{"formula": "loss of one H atom from adsorbed CHCCHCC to the Al/Ru-terminated RuAl(110) surface, leaving CCCHCC* and H*", "xc": "r2SCAN+rVV10//rev-vdW-DF2", "remark": "the same calculation in rev-vdW-DF2 missed its lab check; the slab's lower magnetic state isn't used", "activation barrier from the adsorbed reactant [eV]": 0.93}
{"formula": "single zirconium adatom at an A-type step, with its square microfacet, on Pt(111)", "xc": "transition-state theory on RPBE with PBEsol's prefactor", "remark": "the same calculation in r2SCAN+rVV10 missed its lab check on barriers; the adatom is metastable, as it's lower once it enters or rearranges the surface", "rate per path of hopping on the terrace (25 °C) [s⁻¹]": 1.6e+10, "rate per path of hopping on the terrace (100 °C) [s⁻¹]": 4.6e+10}
{"formula": "t-phase HfO2 (P42/nmc) doped with 3.12% La (cation-site basis) and 1.56% H (anion-site basis)", "case": "cell and ions relaxed to zero stress, single Hf31LaO63H SQS cell", "xc": "r2SCAN+rVV10", "effective coordination number of H": 2.7, "mean bond length of H [Å]": 2.103}
{"formula": "a shorted capacitor of tetragonal (P4mm) PbZr0.5Ti0.5O3 (001) between Ir-ended IrAl(001) electrodes", "case": "17 cation planes thick, ending in (Zr,Ti)O2, ordered alloy, CsCl-type IrAl strained to fit the film, abrupt single-domain model", "xc": "LDA on r2SCAN+rVV10 geometries", "remark": "the same calculation in r2SCAN+rVV10 missed its lab check; the electrode is strained by up to 5.7%; sensitive to the k-mesh; carriers spilled into the film in r2SCAN+rVV10, so barriers and fields reflect a pinned band edge, not the interface; includes any change in the interface's bonding", "change in the electron barrier on polarization switching (pointing away from the electrode minus toward it) [eV]": 1.14}
{"formula": "polar Pca2₁ Hf0.75Zr0.25O2 containing Ca on 3.12% of cation sites together with compensating O-site vacancies on 1.56% of O sites", "case": "at zero stress, single quasirandom Hf23Zr8CaO63 supercell without domain walls, tensor axes: 1 long axis, 3 along P (P = 0 in fluorite)", "xc": "r2SCAN", "remark": "not checked against measurements", "piezoelectric constant d33 [pm/V]": -1.5, "piezoelectric constant d31 [pm/V]": -2.9, "piezoelectric constant d32 [pm/V]": -2.3, "piezoelectric constant d15 [pm/V]": -3.1, "piezoelectric constant d24 [pm/V]": 6.8, "piezoelectric constant d33,f of a clamped film (along c) [pm/V]": -3.07}
{"formula": "bixbyite-phase Y2O3 (111) surface after fluorination (3.1 × 10¹⁴ bridging F atoms/cm²)", "case": "C atom (in C2H5S; bonded to 2 H, C and S) of reacted EtSH (split into C2H5S (on Y) and H (on O)), at a coverage of 0.52/nm²", "xc": "r2SCAN ΔSCF on r2SCAN+rVV10 geometries", "remark": "not checked against measurements; other products may be lower", "core-level C 1s binding-energy shift (relative to C bonded to 2 H, C and S in gaseous EtSH) [eV]": -1.55, "initial-state part of the C 1s shift (relative to C bonded to 2 H, C and S in gaseous EtSH) [eV]": -0.26, "final-state (screening) part of the C 1s shift (relative to C bonded to 2 H, C and S in gaseous EtSH) [eV]": -1.29}
{"formula": "amorphous In-Ga-Zn oxide (In:Ga:Zn = 10:1:1)", "case": "In atom (bonded to 6 O; 2.95 Å from the defect) at interstitial H (charge +1; as a hydroxyl; nearest metals In at 2.8 Å, In at 2.9 Å, In at 2.9 Å, In at 3.0 Å and In at 3.0 Å)", "xc": "LAK on r2SCAN geometries", "remark": "such values missed their lab check, which had only other elements; a learned potential made the glass; includes a lasting rearrangement of the glass", "quadrupole coupling C_Q of ¹¹⁵In [MHz]": 117}
{"formula": "a-Ga-Zn-O (cation ratio Ga:Zn = 1:2)", "case": "O atom (bonded to 1 Ga and 2 Zn; to 1 Ga and 3 Zn without the defect; 1.72 Å from the defect) at interstitial H (charge -1; as a hydroxyl; nearest metals Ga at 2.5 Å, Zn at 2.6 Å, Zn at 2.7 Å, Zn at 2.8 Å and Ga at 2.8 Å)", "xc": "LAK on r2SCAN geometries", "remark": "such values missed their lab check; a learned potential made the glass; metals trap two of the electrons, and in HSE06 such forms are almost never as stable as charge +1; the sign means little, as η is near 1", "quadrupole coupling C_Q of ¹⁷O [MHz]": -3.63}
{"formula": "layer of N atoms adsorbed on the Cu(111) surface", "case": "5.9 × 10¹⁴ N atoms/cm²", "xc": "r2SCAN+rVV10 on rescaled rev-vdW-DF2 geometries", "remark": "the same calculation in rev-vdW-DF2 missed its lab check on pure metals; metastable, as a structure with two adatoms bonded lies lower", "mean adsorption energy per N atom (N taken from gaseous NH3 minus 3/2 H2, negative if exothermic) [eV]": 2.15}
{"formula": "bare monoclinic ZrO2(001) substrate", "case": "ordered monolayer of the amine C18H39N (R-NH2 → RNH2*, R = octadecyl)", "xc": "rev-vdW-DF2", "remark": "not checked against measurements; the surface may rebuild to a lower form; a small difference, which magnifies errors; at one density or more, includes a rearrangement of the surface", "reaction energy per added molecule (on going from 2.48 to 3.73 per nm², negative if favourable) [eV]": -3.0}
{"formula": "anatase TiO2", "case": "Cr_Ti center, charge 0, spin 1, about C2v symmetry, nucleus: O with 1 Cr at 1.89 Å and 2 Ti at 1.95 to 1.99 Å, 1.89 Å from the atom with the most spin, mean of 2 alike", "xc": "DD-PBE0 on HSE06 geometries", "isotropic ¹⁷O hyperfine coupling a [MHz]": 3.83, "axial ¹⁷O hyperfine coupling b (A∥ = a + 2b) [MHz]": -3.19, "quadrupole coupling eQVzz/h of ¹⁷O [MHz]": -3.27, "net spin on the atom (in its Voronoi cell) [electrons]": -0.001}
{"formula": "cubic Sc2O3", "sg": "Ia-3", "case": "N_O-V_Sc pair, charge +4, C1 symmetry, local vibrational mode: the 5th highest of 5 found about its light atoms", "xc": "r2SCAN", "share of the mode's kinetic energy (on an O 1.28 Å from the defect's N)": 0.39, "share of the mode's kinetic energy (on an O 1.25 Å from the defect's N)": 0.22, "share of the mode's kinetic energy (on an O 1.23 Å from the defect's N)": 0.18, "share of the mode's kinetic energy (on the defect's N)": 0.17}
{"formula": "BN", "sg": "F-43m", "case": "Si on B's site next to a vacancy of B, charge 0, spin 1, about Cs symmetry, nucleus: N with 3 B at 1.50 to 1.52 Å, 2.8 Å from the atom with the most spin, mean of 2 alike", "xc": "r2SCAN on HSE06 geometries", "quadrupole coupling eQVzz/h of ¹⁴N [MHz]": 0.72, "net spin on the atom (in its Voronoi cell) [electrons]": 0.438}
{"formula": "BP (F-43m) with C on 1.56% of the P sites (6.7×10²⁰ cm⁻³)", "case": "periodic array of neutral dopants, at the undoped r2SCAN lattice, no spin-orbit coupling", "xc": "r2SCAN", "remark": "not checked against measurements", "band velocity relative to the undoped band's (corrected for the array's band folding, at the Fermi surface)": 0.99, "spectral weight kept by the unfolded band (at the Fermi surface) [%]": 98, "share of the band on C (at the Fermi surface) [%]": 1.5, "share of the band on the replaced atom before doping (at the Fermi surface) [%]": 0.9}
{"formula": "a single Nb adatom on Os(0001)", "xc": "transition-state theory on PBEsol with r2SCAN+rVV10's prefactor", "remark": "the same calculation in r2SCAN+rVV10 missed its lab check on barriers", "rate per path of hopping in the easiest direction (25 °C) [s⁻¹]": 3100, "rate per path of hopping in the easiest direction (100 °C) [s⁻¹]": 190000, "rate per path of hopping in the easiest direction (250 °C) [s⁻¹]": 2.2e+07, "rate per path of hopping in the easiest direction (400 °C) [s⁻¹]": 3e+08}
{"formula": "N(CH3)2* → CH3NCH2* + H* on C-precovered, Al-terminated Al3Ti(110) (11.4 C/nm²)", "case": "slab cell with a surface area of 1.4 nm²", "xc": "r2SCAN+rVV10//rev-vdW-DF2", "remark": "the same calculation in rev-vdW-DF2 missed its lab check on clean surfaces' barriers; the surface itself rearranges; the barrier may be too high, as the path starts above the reactants' lowest state; may include a further rebuilding of the surface", "reverse activation barrier from the separately adsorbed products [eV]": 0.98}
{"formula": "the aqueous cleavage of the Ge-O bond of Ge(OH)3-OGe(OH)3 (a cluster model of GeO2) by HF", "case": "2 further explicit waters, etchant at 1 mol/L, associative path", "xc": "PBE0-D3(BJ)/SMD//B3LYP-D4", "remark": "this method missed its lab check; the vibrations don't confirm a saddle", "Gibbs energy of the third transition state relative to the separated reactants (Ge-O breaks, 25 °C) [kJ/mol]": 24.6}
{"formula": "hydroxylated monoclinic HfO2(-111), with 2.3 terminal OH, 2.3 bridging OH and 2.3 H2O per nm²", "case": "surface O atom (bonded to Hf, and to Si of the adsorbate; accepting an H bond from O; 0.3 Å below the adsorbate-free surface's top heavy atom) beside the adsorbed product of the step O-H* + SiH3(NiPr2) → O-SiH3* + HNiPr2, coverage 0.76 per nm²", "xc": "r2SCAN+rVV10", "remark": "the product may have lower forms", "bond length O-Hf [Å]": 2.11, "bond length O-Si (to the adsorbate) [Å]": 1.62, "hydrogen-bond length from H to its acceptor (accepted from O) [Å]": 1.63}
{"formula": "pre-reactive complex of the gas-phase protonolysis reaction Mo(N(CH3)2)4 + HCOOH -> Mo(N(CH3)2)3(HCOO) + HN(CH3)2", "case": "singlet spin state", "xc": "PBE0-D3(BJ)//ωB97X-D3(BJ)", "remark": "not checked against measurements", "enthalpy at 298 K relative to the separated reactants [kJ/mol]": -43.8}
{"formula": "β-Si3N4(0001) terminated with 6.0 NH2 and 6.0 NH groups per nm²", "case": "reaction N-H* + N-Al(NH2)2* → (N)2Al(NH2)* + NH3 (condensation; following N-H* + AlMe3 → N-AlMe2* + CH4 and then N-AlMe2* + NH3 → N-AlMe(NH2)* + CH4 and then N-AlMe(NH2)* + NH3 → N-Al(NH2)2* + CH4; the grafted Al is bonded to one N and two NH2 of the surface), A_cell = 1.50 nm²", "xc": "HSE06-D3(BJ)//r2SCAN+rVV10", "lowest unoccupied level of the slab (after the step, with any gaseous product gone, relative to vacuum) [eV]": -0.81}
{"formula": "one Re atom on free-standing monolayer 1H-WSe2 with two neighbouring empty Se columns", "xc": "HSE06+rVV10 on r2SCAN+rVV10 geometries", "remark": "not checked against measurements; leaving the opening costs more", "barrier to pass through the sheet from where it lands [eV]": 0.60}
{"formula": "GaAs", "sg": "F-43m", "case": "O on As's site at the As core of the perfect 60° dislocation, Burgers vector 1/2⟨110⟩, line along ⟨110⟩, glide plane (111), core structure: glide set, with a 5/7 ring and a single period, one defect per 16.0 Å of line", "xc": "HSE06 on r2SCAN geometries", "remark": "the same calculation in r2SCAN missed its lab check in Si; the core shifts or is rebuilt, so it depends on the defects' spacing; includes the potential of a charged line, which depends on the cell", "binding energy to the dislocation (positive if they attract, charge +1) [eV]": 1.86, "binding energy to the dislocation (positive if they attract, charge -1) [eV]": 2.06}
{"formula": "gaseous TaF2", "case": "name: tantalum difluoride", "xc": "binary-encounter-Bethe (BEB) theory on G0W0 levels//ωB97X-D3(BJ)", "remark": "not checked against measurements; a ground state's spin is unsure", "total electron-impact ionization cross section at 70 eV [Å²]": 7.59, "total electron-impact ionization cross section at 100 eV [Å²]": 7.61, "total electron-impact ionization cross section at 200 eV [Å²]": 6.43, "total electron-impact ionization cross section at 500 eV [Å²]": 4.02, "total electron-impact ionization cross section at 1000 eV [Å²]": 2.51}
{"formula": "AlClI3* → AlI3* + Cl* on the Al-terminated D0₂₃ ZrAl3(110) surface", "xc": "harmonic transition-state theory on optB88-vdW//rev-vdW-DF2", "remark": "the same calculation in rev-vdW-DF2 missed its lab check on barriers; an earlier saddle may be higher", "log10 of the forward rate constant in s⁻¹ (200 °C)": 5.2, "log10 of the forward rate constant in s⁻¹ (300 °C)": 6.5, "log10 of the forward rate constant in s⁻¹ (400 °C)": 7.4, "log10 of the backward rate constant in s⁻¹ (300 °C, per site at unit coverages)": -1.9}
{"formula": "InAl3As4", "sg": "P-43m", "case": "Si on As's site, an ordered alloy, in the growth that favours it most, with chemical potentials relative to the elements of 0 eV for Si and -0.78 eV for As", "xc": "r2SCAN with HSE06 band edges", "remark": "not checked against measurements", "formation energy with Fermi level at valence band top (charge -1) [eV]": 2.04, "formation energy with Fermi level in mid gap [eV]": 0.96}
{"formula": "a-In–Ga–Zn–O with cation ratio In:Ga:Zn = 1:2:1", "case": "Ga atom (neighbours O at 1.83, 1.92, 1.94 and 1.99 Å; H at 1.70 Å; nearest metal Ga at 2.97 Å; 1.7 Å from the defect) at an O vacancy holding two H (charge 0; as two H on metals; the missing O was bonded to 2 In, 1 Ga and 1 Zn; nearest metals Zn at 2.1 Å, In at 2.2 Å, Ga at 2.3 Å, In at 2.4 Å and In at 3.3 Å)", "xc": "r2SCAN", "remark": "not checked against measurements; a learned potential made the glass; with the core hole its sign may differ", "initial-state Ga 1s binding-energy shift (relative to its element's mean in the defect-free film) [eV]": -0.15, "initial-state Ga 1s binding-energy shift (relative to the same atom without the defect) [eV]": 0.03}
{"formula": "HfSiO4", "sg": "I41/amd", "case": "Al on Si's site next to La on Hf's site, charge -1, spin 1/2, about C1 symmetry, nucleus: Al with 4 O at 1.69 to 1.75 Å, part of the defect, 1.75 Å from the atom with the most spin", "xc": "HSE06", "quadrupole coupling eQVzz/h of ²⁷Al [MHz]": -11.8, "field-gradient asymmetry η": 0.83, "net spin on the atom (in its Voronoi cell) [electrons]": -0.008, "net s spin on the atom (in its PAW sphere) [electrons]": -0.003, "net p spin on the atom (in its PAW sphere) [electrons]": -0.006}
{"formula": "c-In2O3", "case": "Mo_In-Si_In pair, charge +2, spin 1, on the In site with 6 O at a mean 2.19 Å and the In site with 6 O at a mean 2.19 Å, about C1 symmetry, nucleus: O with 1 Mo at 1.92 Å and 2 In at 2.14 to 2.17 Å, 1.92 Å from the atom with the most spin", "xc": "HSE06", "isotropic ¹⁷O hyperfine coupling a [MHz]": 0.04, "axial ¹⁷O hyperfine coupling b (A∥ = a + 2b) [MHz]": -5.01, "quadrupole coupling eQVzz/h of ¹⁷O [MHz]": 4.85, "field-gradient asymmetry η": 0.48, "net spin on the atom (in its Voronoi cell) [electrons]": 0.064, "net p spin on the atom (in its PAW sphere) [electrons]": 0.021}
{"formula": "Si-terminated HfSi(210) (lattice constants b < c < a) with adsorbed SiClF3", "xc": "detailed balance with unit sticking on optB88-vdW//rev-vdW-DF2", "remark": "the same calculation in rev-vdW-DF2 missed its lab check on binding energies", "log10 of the desorption rate constant in s⁻¹ (200 °C)": 10.9, "log10 of the desorption rate constant in s⁻¹ (300 °C)": 11.7, "log10 of the desorption rate constant in s⁻¹ (400 °C)": 12.2}
{"formula": "C-for-Si substitution in the near-interface region of SiO2 on polar-oriented 4H-SiC", "case": "interface 2 between 4H-SiC (C face, (000-1)) and amorphous SiO2, 5.2 Å into the SiO2, 4 O nearest neighbours", "xc": "HSE06", "remark": "one site in one model; this method missed its lab check", "isotropic C-13 hyperfine coupling of the atom with the most spin (charge state -1) [MHz]": 531.9}
{"formula": "one F atom on free-standing graphene with a six-atom hole (one ring) whose 6 rim atoms each carry one F", "xc": "rev-vdW-DF2 on r2SCAN+rVV10 geometries", "remark": "barely checked against measurements", "binding energy (at its deepest site, against the free atom, positive if bound) [eV]": 2.78, "energy relative to ½ F2 (at its deepest site) [eV]": -1.60, "energy relative to an adatom on the pristine sheet (at its deepest site) [eV]": -0.89}
{"formula": "one adsorbed Sn atom on an Zr(0001) substrate", "xc": "r2SCAN+rVV10", "remark": "this method missed its lab check on metal adatoms; the slab's magnetism may be an artefact", "adsorption energy from the free atom (negative if bound) [eV]": -4.396}